[HSE06@PBE] BaSnN2C2S2Cl2 (space group Pm), +1.6% biaxial strain in the (001) plane (remark: doubtful: the step to a band edge, which was taken from another method's bands, may not hold here): theoretical smallest direct gap = 3.737 eV